AlN, Zr_Al–Zn_Al pair, charge -1, spin 1/2, about Cs symmetry, nucleus: Al with 4 N at 1.86 to 1.91 Å, 3.32 Å from the atom with the most spin, mean of 2 alike by HSE06 (remark: the isotropic part lacks core polarization) -> ²⁷Al Fermi contact coupling A_iso 11.6 MHz, b(²⁷Al) = (A∥ − A_iso)/2 1.17 MHz
reaction HfCl4(g) + 6 SiH2I2(g) → HfSi(s) + 3 SiI4(g) + 2 SiCl2(g) + 6 H2(g) by RPBE//rev-vdW-DF2 (remark: this method missed its lab check, putting depositions too far uphill) -> E_elec(products) − E_elec(reactants) 4.20 eV, Gibbs free energy of reaction at 200 °C and 1 bar partial pressure of each gas 2.19 eV, Gibbs free energy of reaction at 300 °C and 1 bar partial pressure of each gas 1.82 eV, Gibbs free energy of reaction at 400 °C and 1 bar partial pressure of each gas 1.44 eV
amorphous In-Ga-Zn oxide (In:Ga:Zn = 10:1:1), O atom (bonded to 4 In; 3.54 Å from the defect) at interstitial H (charge +1; as a hydroxyl; nearest metals Zn at 2.5 Å, In at 2.7 Å, In at 2.8 Å, In at 2.8 Å and In at 3.4 Å) by HSE06 on r2SCAN geometries (remark: such values missed their lab check; a learned potential made the glass) -> oxygen-17 quadrupolar coupling C_Q 1.68 MHz
In-Ga-O in the amorphous phase (In:Ga at. ratio 1:1), Ga atom (bonded to 5 O at 1.87 to 2.05 Å), defect-free, melt-quenched sample 6 by LAK on r2SCAN geometries (remark: such values missed their lab check; a learned potential made the glass) -> ⁷¹Ga quadrupolar coupling constant C_Q 17.5 MHz